Calculated properties

interstitial hydrogen in low-density amorphous InGaZnO$_{4}$ (5.24 g/cm³), independent structural model 6 with 168 atoms
functional: r2SCAN + transition-state theory
remark: a learned potential made the glass; the activation energy is too high, to judge by measurements
log10 of the defect's diffusivity in cm²/s (charge +1, at 100 °C): -21.3
log10 of the defect's diffusivity in cm²/s (charge +1, at 200 °C): -17.1
log10 of the defect's diffusivity in cm²/s (charge +1, at 300 °C): -14.3
log10 of the defect's diffusivity in cm²/s (charge +1, at 400 °C): -12.4